Calculated properties

compound  symmetry  theory  average volume per atom [Å³/atom]
Ba3SiO  Pnma, orthorhombic  DFT (r2SCAN)  31